N_O defect in amorphous InGaZnO4 with a low mass density of 5.53 g cm⁻³, O site, original bond lengths 1.90 Å (Ga), 2.02 Å (Zn), 2.11 Å (In), 2.12 Å (Zn) by HSE06 (relaxed in HSE06) (remark: a learned potential made the glass; not checked against measurements, and a related check on crystals missed; the RPA puts such levels lower in energy; one site in one model) => (−/+) charge transition level below the CBM 0.94 eV
anation of [In(H2O)6]³⁺ by CHN4⁻ in aqueous medium to yield [In(CHN4)(H2O)5]²⁺ and H2O, ligand, in any protonation state: tetrazolate by r²SCAN-D4/SMD//B3LYP-D4 with no outer waters (remark: the same calculation in ωB97M-V/SMD missed its lab check; the method's mean absolute error on like measurements is 8.8 log units) => lg K for complex formation at 25 °C 9.0
gas-phase dissociation ZnHPh → ZnPh + H by r²SCAN-D4//ωB97X-D3(BJ) (remark: not checked against measurements) => dissociation energy at 0 K 3.29 eV
tetragonal HfO2 (P42/nmc) with cation sites 6.25% occupied by Al and O sites 1.56% vacant for compensation and 1.56% vacant uncompensated, cell and ions relaxed to zero stress, single Hf30Al2O62 SQS cell by HSE06 (remark: not checked against measurements; the tetragonal cell is distorted, and is tetragonal only on average) => shortest edge length of the pseudo-cubic unit cell 5.056 Å, second-longest pseudocubic lattice parameter 5.056 Å, maximum pseudocubic lattice parameter 5.172 Å
antipolar orthorhombic (Pbca) ZrO2 with Y on 12.5% of the cation sites and compensating vacancies on 3.12% of the O sites, with the dopants filling adjacent cation planes in turn, normal to the polar phase's b axis, fully relaxed Zr28Y4O62 supercell by PBEsol (remark: not checked against measurements; the polar phase is strongly distorted) => energy difference from the polar Pca2_1 phase, E − E(Pca2_1) -1.2 meV per formula unit
anatase (TiO2), Al_Ti center, charge +1, spin 1, about Cs symmetry, nucleus: Ti with 6 O at 1.85 to 2.10 Å, 2.1 Å from the atom with the most spin by HSE06 (remark: a lower, rearranged state exists) => net p-electron spin within the atom's projector augmented-wave sphere -0.003 electrons, Nd↑ − Nd↓ in the atom's PAW sphere -0.022 electrons
gaseous WO2Br⁺, singlet, cation of: bromodioxotungsten by ωB97X-D3(BJ) => charge on the W atom from Hirshfeld population analysis (HPA) 1.19 e, Hirshfeld charge on each O atom -0.18 e, charge on the Br atom from Hirshfeld population analysis (HPA) 0.16 e
monoclinic HfO2 (P21/c), interstitial Ta, net spin 0 μB at charge +3 and 1 μB at charge +2 by HISS (remark: the spin is unsure; a lower electronic state was found; such values missed their lab check) => ΔE_rel at q = +3, initial geometry q = +2 1.00 eV, Huang-Rhys parameter for charge state +3, from the relaxed geometry of charge state +2 28, effective vibrational energy ħΩ of the charge +3 state along the +3/+2 configuration coordinate 29 meV, ΔE_rel at q = +2, initial geometry q = +3 1.03 eV, Huang-Rhys parameter for charge state +2, from the relaxed geometry of charge state +3 29, effective vibrational energy ħΩ of the charge +2 state along the +3/+2 configuration coordinate 29 meV
the reaction CH3CH2CH2CH2* → CH3CH2CH2CH* + H* on Al/Ir-terminated IrAl(110) by harmonic transition-state theory on optB88-vdW//rev-vdW-DF2 (remark: the same calculation in rev-vdW-DF2 missed its lab check on barriers) => log10 of the rate constant of the forward reaction in s⁻¹ at 200 °C 7.0, log10 of the rate constant of the forward reaction in s⁻¹ at 300 °C 8.2, log10 of the rate constant of the forward reaction in s⁻¹ at 400 °C 9.0, base-10 logarithm of the per-site reverse rate constant in s⁻¹ at 300 °C and unit coverages 7.6
beta-Si3N4 (P63/m), interstitial B by HSE06 (remark: the guest may have taken a host atom's site) => nearest-neighbour B–N distance, charge state +1 1.47 Å, nearest-neighbour B–N distance, charge state 0 1.49 Å
In2O3:Sn (Ia-3, 6.25% of In sites, [Sn] = 1.9×10²¹ cm⁻³), r2SCAN cell dimensions of the dopant-free crystal, periodic neutral dopants on 6-coordinate sites with O ligands, local point group -3, spin-orbit effects excluded by HSE06 on r²SCAN geometries (remark: not checked against measurements; another form is close in energy, and other methods may prefer it) => VBM shift upon doping, with host-core alignment -0.083 eV, spectral weight retained by the valence band edge 96 %, tin character of the valence band edge 0.4 %, doping-induced conduction band edge shift (aligned at the host cores) -0.327 eV, CBM spectral weight 98 %, Sn contribution to the conduction band minimum 5.0 %
polar orthorhombic (Pca21) Hf0.5Zr0.5O2 with Ni on 6.25% of the cation sites and compensating vacancies on 3.12% of the O sites, stress-free, one quasi-random Hf15Zr15Ni2O62 cell, uniform polarization reversal with the polar and spacer layers swapping roles by r2SCAN (remark: the same calculation in r2SCAN+rVV10 missed its lab check; real films switch at far lower fields) => Ec,int from the path's maximum slope, forward direction 10.6 MV/cm, Ec,int from the path's maximum slope, backward direction 6.7 MV/cm